At the r²SCAN level, V substituting for Nb in HfNb2C2 (C2/m) (1 in 14) shows an average DOS within approximately ±0.4 eV of the Fermi level of 0.320 states/eV per atom.
According to r2SCAN+SOC, Ti₂ZnN MAX phase has an average DOS within approximately ±0.4 eV of the Fermi level of 0.491 states/eV per atom.
According to r2SCAN+rVV10, VMo₂CrN₄ (P6̄m2, hexagonal) has an average DOS within approximately ±0.4 eV of the Fermi level of 0.465 states/eV per atom.
According to GGA-PBEsol, neutral Mo on the Co site (MoCo) in Mo₂CoNi (I4/mmm, tetragonal) (calculated in a cell of 32 atoms) has an average DOS within approximately ±0.4 eV of the Fermi level of 0.871 states/eV per atom, a spin polarisation of the electronic states near the Fermi level of 3.81 % and a highest spin moment of any atom of 0.832 μ_B.
According to GGA-PBEsol, a neutral Si vacancy (VSi) (4-fold site) in Y₂Ni₄AlSi₃ (P4̄m2, tetragonal) (calculated in a cell of 30 atoms) has an average DOS within approximately ±0.4 eV of the Fermi level of 0.674 states/eV per atom.
At the SCAN level, PtPdV6Si4 (Pm) shows an average DOS within approximately ±0.4 eV of the Fermi level of 0.648 states/eV per atom.
According to HSE, MgRh₃B (Pm3̄m, cubic) has an average DOS within approximately ±0.4 eV of the Fermi level of 0.500 states/eV per atom, a Hill-averaged shear modulus GH of 114.7 GPa, an E_VRH of 288.8 GPa, a C11 of 432.5 GPa, a C12 of 83.93 GPa and a C44 of 86.07 GPa.
At the r²SCAN level, a neutral Au vacancy (VAu) (site 1 of 7) in Pd₃Au₁₃ (Amm2, orthorhombic) (calculated in a cell of 32 atoms) shows an average DOS within approximately ±0.4 eV of the Fermi level of 0.300 states/eV per atom.